Relaxed structures from a DFT study of Sr on Hf's site next to Y on Hf's site in HfZrO4 (Pc)

They can include metastable forms and reference structures, such as a clean host or a free molecule. Learned potentials proposed many of the starting structures, and made any amorphous part.

A periodic cell (Hf22O96SrYZr24, charge -3), relaxed in r2SCAN:
144
Lattice="-5.2808 -10.1022 5.078 -5.2348 5.0511 -10.1561 5.2962 -5.0511 -10.1561" pbc="T T T"
Zr -0.137 -1.174 -17.791
O -1.435 -4.958 -16.635
O -1.377 0.36 -16.507
O -0.761 -1.94 -16.062
Hf -2.417 -1.13 -15.263
Y -2.477 -6.286 -15.19
Sr 0.141 -3.831 -15.198
O -3.817 -0.166 -13.97
O -1.196 0.212 -13.974
O -3.925 -5.182 -13.909
O -1.29 -4.954 -13.766
O -4.518 -7.905 -13.465
O -1.871 -2.186 -13.457
O -4.52 -2.838 -13.419
O -1.841 -7.326 -13.246
O 0.784 -2.865 -13.05
Zr -2.769 -8.956 -12.683
Zr -5.377 -6.21 -12.694
Zr -2.745 -3.892 -12.69
Zr 2.506 -3.888 -12.658
Zr -0.145 -1.177 -12.663
Zr -2.755 1.185 -12.702
Zr -0.125 -6.239 -12.649
O -4.023 -10.258 -11.428
O -1.358 -9.907 -11.417
O 1.264 -5.25 -11.355
O -3.989 -5.241 -11.386
O 3.909 -4.878 -11.417
O -4.005 -0.195 -11.436
O -1.384 0.19 -11.41
O -1.368 -4.838 -11.32
O -5.935 -2.186 -10.881
O -3.307 2.163 -10.864
O -3.318 -7.919 -10.824
O -5.914 -7.189 -10.821
O -0.663 -7.22 -10.763
O -3.306 -2.856 -10.845
O -0.683 -2.152 -10.788
O 2.011 -2.926 -10.689
Hf -2.417 -11.272 -10.166
Hf -5.077 -8.926 -10.162
Hf 0.216 -8.936 -10.151
Hf 2.826 -6.233 -10.156
Hf -5.067 1.17 -10.172
Hf -2.425 -6.229 -10.13
Hf -5.046 -3.862 -10.143
Hf 0.199 -3.87 -10.14
Hf -2.442 -1.167 -10.139
O -6.456 0.181 -8.952
O -3.837 -10.318 -8.896
O -1.186 -9.893 -8.88
O 1.431 -5.257 -8.869
O -3.81 -5.248 -8.872
O -6.43 -4.876 -8.906
O 4.054 -4.849 -8.903
O -3.839 -0.174 -8.932
O -1.19 0.189 -8.892
O -1.185 -4.851 -8.847
O -1.922 -12.281 -8.355
O 3.322 -7.232 -8.375
O -7.176 -2.209 -8.395
O -4.566 2.17 -8.358
O -4.57 -7.962 -8.309
O 0.692 -7.942 -8.34
O -7.196 -7.209 -8.336
O -1.947 -7.208 -8.287
O -4.536 -2.894 -8.336
O 0.678 -2.891 -8.284
O -1.937 -2.148 -8.305
Zr -0.151 -11.292 -7.622
Zr -2.781 -8.938 -7.616
Zr 2.493 -8.947 -7.61
Zr -5.399 -6.236 -7.625
Zr -0.133 -6.239 -7.619
Zr -8.035 -3.884 -7.636
Zr -2.766 -3.86 -7.592
Zr 2.482 -3.848 -7.642
Zr -5.408 -1.165 -7.599
Zr -0.142 -1.165 -7.607
Zr -2.78 1.176 -7.613
O 1.13 -10.223 -6.374
O -9.291 -5.336 -6.361
O -6.654 -4.903 -6.357
O -3.863 -0.352 -6.426
O -4.026 -10.302 -6.321
O -1.434 -9.923 -6.335
O -4.019 -5.265 -6.336
O 1.245 -5.23 -6.338
O -1.376 -4.863 -6.331
O -1.332 0.231 -6.337
O -8.651 -3.008 -5.879
O -3.201 2.286 -5.927
O -0.7 -12.295 -5.784
O -3.333 -7.928 -5.766
O 1.936 -7.91 -5.775
O -5.96 -7.261 -5.804
O -0.703 -7.229 -5.781
O 1.924 -2.844 -5.773
O -5.895 -2.267 -5.848
O -0.694 -2.168 -5.777
O -3.268 -2.943 -5.711
Hf 0.195 -14.018 -5.113
Hf -2.444 -11.28 -5.06
Hf -5.082 -8.935 -5.075
Hf 0.175 -8.915 -5.072
Hf -7.705 -6.241 -5.091
Hf -2.442 -6.226 -5.088
Hf -5.067 -3.889 -5.073
Hf 0.185 -3.863 -5.087
Hf -2.457 -1.156 -5.082
O -3.848 -10.306 -3.809
O -1.238 -9.889 -3.817
O -3.829 -5.284 -3.807
O -9.101 -5.243 -3.844
O -6.463 -4.886 -3.826
O -1.204 -4.862 -3.832
O -1.186 0.185 -3.824
O -3.759 -0.286 -3.699
O -4.569 -7.953 -3.255
O -7.167 -7.234 -3.298
O -1.936 -7.216 -3.265
O 0.701 -2.89 -3.26
O -1.932 -12.226 -3.204
O -4.568 -2.919 -3.244
O -1.908 -2.201 -3.248
Zr -0.147 -6.218 -2.556
Zr -2.791 -3.873 -2.558
Zr -0.161 -1.193 -2.56
Zr -2.781 -8.922 -2.547
Zr -5.411 -6.24 -2.542
O -4.011 -10.294 -1.27
O -1.387 -9.89 -1.268
O -4.022 -5.245 -1.266
O -1.401 -4.862 -1.289
O -3.33 -7.923 -0.724
O -5.912 -7.194 -0.684
O -3.353 -2.87 -0.718
O -0.726 -2.194 -0.711
Hf -2.442 -11.27 -0.015
Hf -5.084 -8.923 -0.012
Hf -2.445 -6.226 -0.017
O -3.841 -10.296 1.241
O -3.847 -5.263 1.255
O -4.591 -7.942 1.804
